Simulation summary

Task: estimate the r2SCAN+U shifted to the HSE06 gap result for La$_2$NiGaO$_6$ (space group P2$_1$/c, No. 14).
Answer: refractive index n at 59° from [100] (λ = 589 nm) 2.87, real part of the refractive index for E ∥ b at 589 nm 2.91 and index of refraction at 589 nm for light polarized 25° from the c-axis 3.29

Q: What does r2SCAN+rVV10 give for BaMgSb2 (space group I4/mmm)?
A: The Ba 5p PDOS per atom integrated over occupied states is 6.0, the occupied Ba 5p band center relative to the Fermi level is -13.59 eV, the Sb 5s PDOS per atom integrated over occupied states is 1.8, the occupied Sb 5s band center relative to the Fermi level is -8.89 eV, the Sb 5p PDOS per atom integrated over occupied states is 4.3 and the occupied Sb 5p band center relative to the Fermi level is -2.09 eV.